First-principles data

According to r2SCAN meta-GGA, Sc₃Cu₃SiSe₈ (space group P-4) (remark: doubtful) has a harmonic average of the effective mass of holes over crystal directions of 3.663 m_e. According to DFT-LDA, barium tantalum oxide (Ba₂Ta₂O₇) (space group C2/m) (remark: doubtful) has a harmonic average of the effective mass of holes over crystal directions of 2.527 m_e. According to r2SCAN+D4, CaFAt (space group P4/nmm) has a harmonic average of the effective mass of holes over crystal directions of 0.672 m_e. At the GFN1-xTB (tight binding) level, B₄P₃N (space group Imm2) shows a harmonic average of the effective mass of holes over crystal directions of 0.467 m_e and a maximum zone-centre phonon frequency ω_max of the modelled cell of 1084 cm-1. At the DFT-LDA level, MgPb2HgSe4 (space group I-42m) shows a harmonic average of the effective mass of holes over crystal directions of 0.570 m_e. At the AM05 level, LuYGe₂O₇ (space group C2) shows a harmonic average of the effective mass of holes over crystal directions of 2.086 m_e and a formation energy referenced to the C2/m phases of Lu₂Ge₂O₇ and Y₂Ge₂O₇ of -5.433 meV atom⁻¹. According to TASK, BiCsSSe (space group R3m) (remark: doubtful) has a harmonic average of the effective mass of holes over crystal directions of 0.940 m_e. According to rev-vdW-DF2, a two-dimensional crystal of ScSbS₃ (space group P2₁/m) (2L) has a harmonic average of the effective mass of holes over crystal directions of 0.663 m_e. At the DFT-LDA level, Cu2HgSiSSe3 (space group Cm) (remark: doubtful: the gap is so narrow that the bands may be inverted) shows a harmonic average of the effective mass of holes over crystal directions of 0.159 m_e. According to DFT (PBEsol), Mg2Zn3CdSe4Te2 (space group Cm) has a harmonic average of the effective mass of holes over crystal directions of 0.294 m_e and a formation energy referenced to the Cmc21 phases of MgZn₂Se₂Te and MgCd₂Se₂Te of 9.586 meV atom⁻¹. At the r2SCAN meta-GGA level, CuAgSb2S4 (space group Pmn21) shows a harmonic average of the effective mass of holes over crystal directions of 0.762 m_e and a formation energy referenced to the Pnma phases of CuSbS₂ and AgSbS₂ of 6.612 meV atom⁻¹. At the DFT (PBEsol) level, potassium gallium selenide (KGaSe₂) (space group C2/c) shows a harmonic average of the effective mass of holes over crystal directions of 0.931 m_e, an arithmetic mean of the Voigt and Reuss shear moduli of 8.49 GPa, a Young's modulus E in the Hill approximation of 21.63 GPa, a Poisson's ratio (Voigt–Reuss–Hill average) of 0.275 and a polycrystalline P-wave velocity of 2.685 km/s. At the r2SCAN meta-GGA level, potassium rubidium cadmium phosphide (K₃RbCdP₂) (space group R3m) shows a harmonic average of the effective mass of holes over crystal directions of 2.379 m_e, an arithmetic mean of the Voigt and Reuss shear moduli of 7.85 GPa, a Young's modulus E in the Hill approximation of 20.44 GPa, a formation energy referenced to the R-3m phases of Rb₄CdP₂ and K₄CdP₂ of 3.305 meV atom⁻¹, a Poisson's ratio (Voigt–Reuss–Hill average) of 0.302 and a polycrystalline P-wave velocity of 3.400 km/s. At the DFT (PBEsol) level, BaGe₃TeSe₃ (space group Cm) shows a harmonic average of the effective mass of holes over crystal directions of 0.613 m_e. According to r2SCAN meta-GGA, Cs2MgBr2Cl2 (space group I4/mmm) has a harmonic average of the effective mass of holes over crystal directions of 1.951 m_e, an arithmetic mean of the Voigt and Reuss shear moduli of 8.17 GPa, a Young's modulus E in the Hill approximation of 21.49 GPa, a C11 of 36.24 GPa, a C12 of 15.94 GPa and a C13 of 9.33 GPa. At the r2SCAN meta-GGA level, CaZnSbH (space group R-3m) shows a harmonic average of the effective mass of holes over crystal directions of 0.180 m_e. According to DFT (PBEsol), AlScGa₂In₄O₁₂ (space group P1) (remark: doubtful: it relaxed to a cell whose proportions differ from the given one's by over 8%) has a harmonic average of the effective mass of holes over crystal directions of 2.261 m_e and a formation energy referenced to the P1 phases of In₂GaAlO₆ and In₂GaScO₆ of -1.873 meV atom⁻¹. According to WC, ordered Mg₀.₅Hg₀.₂₅Zn₀.₂₅S (space group I-42m) has a harmonic average of the effective mass of holes over crystal directions of 0.440 m_e, an arithmetic mean of the Voigt and Reuss shear moduli of 19.34 GPa, a Young's modulus E in the Hill approximation of 52.71 GPa, a C11 of 81.52 GPa, a C12 of 58.68 GPa and a C13 of 55.74 GPa. According to TASK, K2HfZrO6 (space group Cm) (remark: doubtful) has a harmonic average of the effective mass of holes over crystal directions of 3.583 m_e. At the r2SCAN+D3(BJ)+SOC level, a two-dimensional crystal of LaH₂I (space group P-3m1) (1-layer) shows a harmonic average of the effective mass of holes over crystal directions of 1.469 m_e. At the r2SCAN+D3(BJ)-ATM+SOC level, a two-dimensional crystal of ordered MoS₁.₂₅Se₀.₅Te₀.₂₅ (space group Pm) (3L) shows a harmonic average of the effective mass of holes over crystal directions of 1.483 m_e. At the r2SCAN+D3(BJ) level, BiSeBr (space group P3m1) shows a harmonic average of the effective mass of holes over crystal directions of 1.011 m_e. According to MS2, TlLi₂AsI₆ (space group R-3) has a harmonic average of the effective mass of holes over crystal directions of 0.562 m_e. According to r2SCAN+D3(BJ), ordered GaTe₀.₅S₀.₅ (space group P-3m1) has a harmonic average of the effective mass of holes over crystal directions of 0.371 m_e. According to HSE06+D3, InSbSe (space group Pm) has a harmonic average of the effective mass of holes over crystal directions of 0.927 m_e. At the WC level, Sr3As2 (space group P-3m1) shows a harmonic average of the effective mass of holes over crystal directions of 0.247 m_e. According to rVV10, a two-dimensional crystal of PoSbBr (space group P3m1) (2L) (remark: doubtful: the gap is so narrow that the bands may be inverted) has a harmonic average of the effective mass of holes over crystal directions of 0.848 m_e. At the DFT-LDA level, zinc cadmium vanadium oxide (ZnCdV₂O₇) (space group C2) (remark: doubtful) shows a harmonic average of the effective mass of holes over crystal directions of 2.269 m_e. At the DFT (PBEsol) level, Li2TlCl3 (space group Immm) shows a harmonic average of the effective mass of holes over crystal directions of 0.762 m_e, an arithmetic mean of the Voigt and Reuss shear moduli of 13.03 GPa, a Young's modulus E in the Hill approximation of 33.94 GPa, a Poisson's ratio (Voigt–Reuss–Hill average) of 0.302 and a polycrystalline P-wave velocity of 3.332 km/s. At the rVV10 level, ordered BTe₀.₂₅Se₀.₇₅S (space group P1) shows a harmonic average of the effective mass of holes over crystal directions of 0.649 m_e. According to DFT (PBEsol), scandium gold oxide (Sc₃AuO₆) (space group P-1) has a harmonic average of the effective mass of holes over crystal directions of 1.687 m_e, an arithmetic mean of the Voigt and Reuss shear moduli of 76.73 GPa, a Young's modulus E in the Hill approximation of 201.2 GPa, a Poisson's ratio (Voigt–Reuss–Hill average) of 0.311 and a polycrystalline P-wave velocity of 6.670 km/s. At the TPSS level, ordered In₀.₅Ga₀.₅Al₂NP₂ (space group Cm) shows a harmonic average of the effective mass of holes over crystal directions of 0.553 m_e.